{"formula": "monoclinic CoNi3Si4", "sg": "Pm", "case": "Fe_Co, at a (100) biaxial strain of +2% (ordered structure's axes), site fraction 1/4", "xc": "GGA-PBEsol", "density of electronic states g(E) within roughly 0.4 eV on either side of the Fermi level [states/eV per atom]": 0.321}
{"formula": "cubic Ru3Ta", "sg": "Pm-3m", "case": "neutral V_Ta, simulation box of 32 atoms", "xc": "GGA-PBEsol", "density of electronic states g(E) within roughly 0.4 eV on either side of the Fermi level [states/eV per atom]": 1.151}
{"formula": "monoclinic FeNi4", "sg": "C2/m", "case": "Pt_Ni, 1 in every 24 substituted", "xc": "r²SCAN", "density of electronic states g(E) within roughly 0.4 eV on either side of the Fermi level [states/eV per atom]": 0.940, "DOS spin polarization near EF [%]": -69.58, "net magnetic moment of the simulation cell (spin only) [Bohr magnetons]": 35.34, "largest single-site spin moment (m_max) [Bohr magnetons]": 3.156}
{"formula": "tetragonal PtTl2", "sg": "I4/mcm", "case": "neutral Tl_Pt, simulation box of 24 atoms", "xc": "GGA-PBE", "density of electronic states g(E) within roughly 0.4 eV on either side of the Fermi level [states/eV per atom]": 0.474}
{"formula": "Nb4Se7Te", "sg": "P3m1", "case": "Sb substituting for Nb (site 4 of 4), 1 in 12", "xc": "GGA-PBE", "density of electronic states g(E) within roughly 0.4 eV on either side of the Fermi level [states/eV per atom]": 0.680}
{"formula": "cubic yttrium hexaboride", "sg": "Pm-3m", "case": "C_B, doped with 8.33% carbon", "xc": "r²SCAN", "density of electronic states g(E) within roughly 0.4 eV on either side of the Fermi level [states/eV per atom]": 0.163}
{"formula": "ZrTi2Cr2N5", "sg": "R3m", "xc": "GGA-PBEsol", "density of electronic states g(E) within roughly 0.4 eV on either side of the Fermi level [states/eV per atom]": 0.465, "DOS spin polarization near EF [%]": 18.72, "largest single-site spin moment (m_max) [Bohr magnetons]": 1.969}
{"formula": "orthorhombic ordered TiGe0.5Si1.5", "sg": "C222", "case": "Al_Si (next to 3 Ge, 6 Si and 5 Ti), 1 in every 12 substituted", "xc": "GGA-PBEsol", "density of electronic states g(E) within roughly 0.4 eV on either side of the Fermi level [states/eV per atom]": 0.399}
{"formula": "half-Heusler CoSbTa", "case": "neutral Ta_i, simulation box of 24 atoms", "xc": "GGA-PBE", "remark": "doubtful", "density of electronic states g(E) within roughly 0.4 eV on either side of the Fermi level [states/eV per atom]": 0.578}
{"formula": "NiTi2", "sg": "Fm-3m", "case": "neutral Ni-on-Ti antisite, 24-atom cell", "xc": "revTPSS", "density of electronic states g(E) within roughly 0.4 eV on either side of the Fermi level [states/eV per atom]": 1.403}
{"formula": "trigonal zirconium(IV) telluride", "sg": "P-3m1", "xc": "PBE+D3(BJ)", "density of electronic states g(E) within roughly 0.4 eV on either side of the Fermi level [states/eV per atom]": 0.342}
{"formula": "Ti5Te4", "sg": "I4/m", "case": "neutral Te vacancy, 27-atom cell", "xc": "GGA-PBE", "density of electronic states g(E) within roughly 0.4 eV on either side of the Fermi level [states/eV per atom]": 0.978}